DFT results

Crystal, System, Theory, Remark, ΔE_uptake of the ligand [eV]
ScF3(100) at its fivefold site, "reaction Sc(SCH3)* + F* + CH3SH(g) → Sc(SCH3)2* + HF(g) at a top Sc atom (originally bonded to 5 F), 1.62 nm² cell", HSE06-D3(BJ)//r²SCAN+rVV10, not checked against measurements; a state may be metastable; includes a rearrangement of the surface, 0.77
ZnF2(110) with one added ZnF2 unit, "reaction Zn(HCOO)* + F* + HCOOH(g) → Zn(HCOO)2* + HF(g) at the added Zn atom (originally bonded to 5 F), 1.65 nm² cell", HSE06-D3(BJ)//r²SCAN+rVV10, not checked against measurements, -0.48
"fluorinated monoclinic ZrO2(-111), with 18.0 F per nm²", "reaction Zr(acac)* + F* + Sn(acac)2(g) → Zr(acac)2* + SnF(acac)(g) at a top Zr atom (originally bonded to 6 F; already out on the surface, 6.4 Å from its lattice site), in a rebuilt form of the surface, 1.33 nm² cell", RPBE//r²SCAN+rVV10, "not checked against measurements; includes a rearrangement of the surface; the last uptake includes an O atom's return to its site; the surface has many rebuilt forms, and lower ones may exist; the surface is metastable, as it has a lower form", -0.37
YF3(010) carrying one additional YF3 formula unit, "reaction Y(CH3)2* + F* + Al(CH3)3(g) → Y(CH3)3* + AlF(CH3)2(g) at the added Y atom (originally bonded to 6 F), simulation cell with a 1.66 nm² cross-section parallel to the surface", ωB97M-V//r²SCAN+rVV10, not checked against measurements, 1.10
α-AlF3(01-12) with an added AlF3 monomer, "reaction Al(PEt3)* + PEt3(g) → Al(PEt3)2* at the added Al atom (originally bonded to 5 F), simulation cell with a 1.92 nm² cross-section parallel to the surface", HSE06-D3(BJ)//r²SCAN+rVV10, not checked against measurements; a state may be metastable, -1.70
"fluorinated rutile SnO2(110), with 9.3 F per nm²", "reaction Sn* + pyridine(g) → Sn(py)* (py = pyridine) at a top Sn atom (originally bonded to 5 O and 1 F), 1.29 nm² cell", rev-vdW-DF2//r²SCAN+rVV10, not checked against measurements; a state may be metastable; sensitive to the slab's thickness, 0.33
pristine amorphous Al2O3 surface, "reaction Al* + CH3OH(g) → Al(OCH3)* + H* (on O) at a top Al atom (originally bonded to 3 O), simulation cell with a 1.11 nm² cross-section parallel to the surface", ωB97M-V//r²SCAN+rVV10, not checked against measurements; one patch of a glass that a learned potential made, -2.52
β-ZrF4 (100) facet, "reaction Zr(dmae)2* + F* + Hdmae(g) → Zr(dmae)3* + HF(g) (dmae = 2-dimethylaminoethoxide) at a top Zr atom (originally bonded to 6 F), simulation cell with a 1.54 nm² cross-section parallel to the surface", rev-vdW-DF2//r²SCAN+rVV10, not checked against measurements; a state may be metastable, 0.44
amorphous ZrF4 (a-ZrF4), "reaction ZrI* + F* + SiI4(g) → ZrI2* + SiFI3(g) at a top Zr atom (originally bonded to 6 F), simulation cell with a 1.39 nm² cross-section parallel to the surface", RPBE//r²SCAN+rVV10, not checked against measurements; one site of one small amorphous model, 0.65
uncovered (110) surface of TiO2 in the rutile structure, "reaction Ti(dmae)2* + Hdmae(g) → Ti(dmae)3* + H* (on O) (dmae = 2-dimethylaminoethoxide) at a top Ti atom (originally bonded to 5 O), simulation cell with a 1.15 nm² cross-section parallel to the surface", rev-vdW-DF2//r²SCAN+rVV10, not checked against measurements; a state may be metastable; crowded by its periodic images; sensitive to the slab's thickness, -1.20
amorphous SiO2 containing 1.4 free OH per nm², "reaction Si(acnac)* + Hacnac(g) → Si(acnac)2* + H* (on O) (acnac = 4-iminopent-2-en-2-olate) at a top Si atom (originally bonded to 4 O), simulation cell with a 1.45 nm² cross-section parallel to the surface", rev-vdW-DF2//r²SCAN+rVV10, "not checked against measurements; a state may be metastable; another Si also takes a fifth neighbour, which the equation doesn't show; one patch of a glass that a learned potential made; the site is in a strained three-membered ring; the surface is metastable, as it has a lower form", -0.55
CoCl2(10-14) carrying one additional CoCl2 formula unit, "reaction Co(N2H4)* + N2H4(g) → Co(N2H4)2* at the added Co atom (originally bonded to 4 Cl), simulation cell with a 1.49 nm² cross-section parallel to the surface", RPBE//r²SCAN+rVV10, not checked against measurements; its electronic state is in doubt, -0.49
LaF3(0001), "reaction La(CF3COO)* + F* + CF3COOH(g) → La(CF3COO)2* + HF(g) at a top La atom (originally bonded to 9 F), 1.33 nm² cell", HSE06-D3(BJ)//r²SCAN+rVV10, not checked against measurements, -0.36
"GaF3(01-12), fivefold site", "reaction Ga(SCH3)* + F* + CH3SH(g) → Ga(SCH3)2* + HF(g) at a top Ga atom (originally bonded to 5 F), simulation cell with a 2.01 nm² cross-section parallel to the surface", ωB97M-V//r²SCAN+rVV10, not checked against measurements; a state may be metastable, -0.04
(001) surface of SnF4, "reaction Sn(SCH3)3* + F* + CH3SH(g) → Sn(SCH3)4* + HF(g) at a top Sn atom (originally bonded to 6 F), simulation cell with a 1.65 nm² cross-section parallel to the surface", HSE06-D3(BJ)//r²SCAN+rVV10, not checked against measurements; a state may be metastable, -0.23
clean bixbyite Y2O3(111), "reaction Y(dmae)2* + Hdmae(g) → Y(dmae)3* + H* (on O) (dmae = 2-dimethylaminoethoxide) at a top Y atom (originally bonded to 5 O), simulation cell with a 1.94 nm² cross-section parallel to the surface", rev-vdW-DF2//r²SCAN+rVV10, not checked against measurements; a state may be metastable, -1.69
NiCl2(10-14) with one added NiCl2 unit, "reaction Ni* + Cl* + H2(g) → NiH* + HCl(g) at the added Ni atom (originally bonded to 4 Cl), 1.44 nm² cell", RPBE//r²SCAN+rVV10, not checked against measurements; another spin state is close in energy; its electronic state is in doubt, 0.16
(111) surface of BaF2, "reaction Ba(OCH3)* + F* + Si(CH3)3(OCH3)(g) → Ba(OCH3)2* + SiF(CH3)3(g) at a top Ba atom (originally bonded to 7 F), simulation cell with a 1.48 nm² cross-section parallel to the surface", rev-vdW-DF2//r²SCAN+rVV10, not checked against measurements, 0.35
"fluorinated MgO(111), with 13.1 F per nm²", "reaction Mg(CH3)* + F* + Al(CH3)3(g) → Mg(CH3)2* + AlF(CH3)2(g) at a top Mg atom (originally bonded to 3 O and 3 F), 1.22 nm² cell", ωB97M-V//r²SCAN+rVV10, not checked against measurements, 1.09
"CrF3(01-12), fivefold site", "reaction Cr(acac)* + F* + Sn(acac)2(g) → Cr(acac)2* + SnF(acac)(g) at a top Cr atom (originally bonded to 5 F), simulation cell with a 1.27 nm² cross-section parallel to the surface", RPBE//r²SCAN+rVV10, not checked against measurements; a state may be metastable; crowded by its periodic images, 0.48
AlN(0001) with F at three quarters of a monolayer relative to the top Al layer, "reaction Al* + F* + CH3OH(g) → Al(OCH3)* + HF(g) at a top Al atom (originally bonded to 3 N and 3 F), simulation cell with a 1.33 nm² cross-section parallel to the surface", rev-vdW-DF2//r²SCAN+rVV10, not checked against measurements; the polar slab has an unscreened field, -0.16
clean bixbyite Sc2O3(111), "reaction Sc(acac)* + Hacac(g) → Sc(acac)2* + H* (on O) at a top Sc atom (originally bonded to 5 O), simulation cell with a 1.67 nm² cross-section parallel to the surface", RPBE//r²SCAN+rVV10, not checked against measurements; a state may be metastable, 0.00
(110) surface of MgF2, "reaction Mg(OiPr)* + F* + iPrOH(g) → Mg(OiPr)2* + HF(g) at a top Mg atom (originally bonded to 5 F), simulation cell with a 1.58 nm² cross-section parallel to the surface", rev-vdW-DF2//r²SCAN+rVV10, not checked against measurements; a state may be metastable, 1.22
pristine CoO(100) surface, "reaction CoCl2* + pyridine(g) → CoCl2(py)* (py = pyridine) at a top Co atom (originally bonded to 5 O), simulation cell with a 1.42 nm² cross-section parallel to the surface", RPBE//r²SCAN+rVV10, not checked against measurements, -0.03